Simulation summary

Q: What does SevenNet-l3i5 (machine-learned potential) give for B3AlP3As [Amm2] (P = 1.5 GPa)?
A: The lowest zone-center optical phonon frequency (negative if imaginary) is 87.96 cm⁻¹.

Task: estimate the DFT-PBEsol result for Ge6S5Te [C2/m].
Answer: lowest zone-center optical phonon frequency (negative if imaginary) -103.4 cm⁻¹

Task: estimate the DFT-HSE06 result for BiNiRbF6 [P3].
Answer: lowest zone-center optical phonon frequency (negative if imaginary) 73.13 cm⁻¹

Task: estimate the DFT-PBEsol result for Zn2PdMg [I4/mmm].
Answer: lowest zone-center optical phonon frequency (negative if imaginary) 121.5 cm⁻¹, ab-plane electron-phonon resistivity at 300 K 6.076 uOhm cm, phonon-limited resistivity along the c axis at 300 K 10.49 uOhm cm, dimensionless electron–phonon coupling λ_el-ph 0.254 and electronic mean free path ℓ at 300 K 18.28 nm

Q: What does GAM give for L12 Pt3V (+3% [001] uniaxial strain, lateral dimensions fixed)?
A: The lowest zone-center optical phonon frequency (negative if imaginary) is 114.8 cm⁻¹.

Task: estimate the DFT-r2SCAN result for AlNi2AgO4 [I-42m] (biaxial ε_∥ = -1.2%, (110) plane).
Answer: lowest zone-center optical phonon frequency (negative if imaginary) 66.60 cm⁻¹

Q: What does MACE-MPA-0 (machine-learned potential) give for GaNiV4C2 [P-6m2]?
A: The lowest zone-center optical phonon frequency (negative if imaginary) is 63.46 cm⁻¹.

Q: What does DFT-HSE06 give for LiAgGa2S4 [I-42m] (-1.2% biaxial strain in the (001) plane)?
A: The lowest zone-center optical phonon frequency (negative if imaginary) is 62.37 cm⁻¹.

Q: What does SevenNet-l3i5 (machine-learned potential) give for Ti3TaSi4 [Pm]?
A: The lowest zone-center optical phonon frequency (negative if imaginary) is 130.2 cm⁻¹.

Q: What does SevenNet-l3i5 (machine-learned potential) give for Ni2TiB2 [I4/mmm]?
A: The lowest zone-center optical phonon frequency (negative if imaginary) is 179.6 cm⁻¹.

Task: estimate the optPBE-vdW result for rock-salt ZrN [Fm-3m] ([001]–[110] shear strain: +6.75%).
Answer: lowest zone-center optical phonon frequency (negative if imaginary) 467.6 cm⁻¹

Task: estimate the DFT-r2SCAN result for Al5ScN6 [P3m1] (biaxial ε_∥ = +3%, (0001) plane).
Answer: lowest zone-center optical phonon frequency (negative if imaginary) 103.5 cm⁻¹, direction-averaged lattice contribution to the thermal conductivity at 300 K 80.09 W/mK, κ_L (⊥ c, 300 K) 100.9 W/mK and average κ_L at 300 K (isotopically pure) 80.14 W/mK

Q: What does PET-OMat-S (machine-learned potential) give for ScTlTe2 [R3m]?
A: The lowest zone-center optical phonon frequency (negative if imaginary) is 42.20 cm⁻¹.

Task: estimate the DFT-r2SCAN result for BiInO4 [Cmmm] (biaxial ε_∥ = -1.5%, (001) plane) (remark: doubtful).
Answer: lowest zone-center optical phonon frequency (negative if imaginary) 38.51 cm⁻¹

Task: estimate the DFT-r2SCAN result for ordered CdSe0.25Te0.75 [Pm].
Answer: lowest zone-center optical phonon frequency (negative if imaginary) 28.34 cm⁻¹

Task: estimate the DFT-HSE06 result for ordered Sr0.5Ca0.5Cd [Fm-3m].
Answer: lowest zone-center optical phonon frequency (negative if imaginary) 56.69 cm⁻¹

Task: estimate the HSE06+D3(BJ) result for Sc4Se3SCl4 [Fmm2] (biaxial ε_∥ = -2%, (001) plane).
Answer: lowest zone-center optical phonon frequency (negative if imaginary) 81.33 cm⁻¹

Q: What does DFT-r2SCAN give for AuNbTi [P4/nmm] (P = 16 GPa)?
A: The lowest zone-center optical phonon frequency (negative if imaginary) is 90.07 cm⁻¹.

Task: estimate the HISS result for AuRaSF [P4/nmm].
Answer: lowest zone-center optical phonon frequency (negative if imaginary) -105.6 cm⁻¹

Task: estimate the DFT-PBEsol result for Cd2Pb2BiAs3 [C2].
Answer: lowest zone-center optical phonon frequency (negative if imaginary) 26.53 cm⁻¹

Q: What does DFT-r2SCAN give for Ca5SrO6 [C2/m]?
A: The lowest zone-center optical phonon frequency (negative if imaginary) is 153.5 cm⁻¹, the direction-averaged lattice contribution to the thermal conductivity at 300 K is 8.867 W/mK and the average κ_L at 300 K (isotopically pure) is 8.962 W/mK.

Task: estimate the DFT-r2SCAN result for Zr2HfN [C2] (+0.5% [100] uniaxial strain).
Answer: lowest zone-center optical phonon frequency (negative if imaginary) 91.03 cm⁻¹

Task: estimate the DFT-r2SCAN result for TiRb2F4Cl2 [C2/m].
Answer: lowest zone-center optical phonon frequency (negative if imaginary) 36.63 cm⁻¹, orientationally averaged electronic relative permittivity ε_r,∞ 2.488 and isotropically averaged refractive index n(λ → ∞) 1.577

Task: estimate the r2SCAN+D3(BJ) result for 1T-TaSe2.
Answer: lowest zone-center optical phonon frequency (negative if imaginary) 154.5 cm⁻¹

Task: estimate the vdW-DF-cx result for SrC2 [P42/mnm].
Answer: lowest zone-center optical phonon frequency (negative if imaginary) -86.11 cm⁻¹

Task: estimate the DFT-HSE06 result for Zn3Hg2MgTe6 [P3m1] (-3.6% [0001] uniaxial strain, lateral dimensions fixed).
Answer: lowest zone-center optical phonon frequency (negative if imaginary) 16.38 cm⁻¹

Q: What does PET-OMat-S (machine-learned potential) give for ZrY2P3 [I4/mmm] (biaxial ε_∥ = +0.5%, (001) plane)?
A: The lowest zone-center optical phonon frequency (negative if imaginary) is 101.2 cm⁻¹.

Task: estimate the optPBE-vdW result for PtScMg [I4mm].
Answer: lowest zone-center optical phonon frequency (negative if imaginary) 138.7 cm⁻¹

Task: estimate the DFT-PBEsol result for PdCsBr3 [C2/m] (biaxial ε_∥ = +3%, (100) plane).
Answer: lowest zone-center optical phonon frequency (negative if imaginary) 15.57 cm⁻¹

Q: What does DFT-PBEsol give for CdMgZnSSe2 [Cc] (+0.75% uniaxial strain along [010])?
A: The lowest zone-center optical phonon frequency (negative if imaginary) is 45.83 cm⁻¹, the orientationally averaged electronic relative permittivity ε_r,∞ is 6.067 and the isotropically averaged refractive index n(λ → ∞) is 2.463.

Q: What does DFT-PBEsol give for Au6As2O6SeS [R3] (in the unit cell of Ag6As2O6SeS)?
A: The lowest zone-center optical phonon frequency (negative if imaginary) is 32.26 cm⁻¹.

Q: What does DFT-r2SCAN give for WTa5 [P-3m1] (P = 4 GPa)?
A: The lowest zone-center optical phonon frequency (negative if imaginary) is 105.4 cm⁻¹.